We ran optB88-vdW//r2SCAN+rVV10 on the reaction Si-H* + Hf(MeCp)2Me(OMe) → Si-Hf(MeCp)2(OMe)* + CH4 (Hf(MeCp)2Me(OMe) = methoxo(methyl)bis(methylcyclopentadienyl)hafnium) on Si(100)-(2×1):H with one H per dimer atom (1.18 nm² cell) (remark: r2SCAN+rVV10 missed its lab check on barriers) and found that its barrier height measured from the adsorbed state is 1.44 eV and its ETS − E(separated reactants) is 0.53 eV.

When the gas-phase dissociative ionization e⁻ + GeCl4(NHMe2) → GeCl3(NHMe2) + Cl⁺ + 2 e⁻ is calculated with r2SCAN-D4//ωB97X-D3(BJ) (remark: not checked against measurements), the 0 K thermochemical limit for the reaction is 16.20 eV.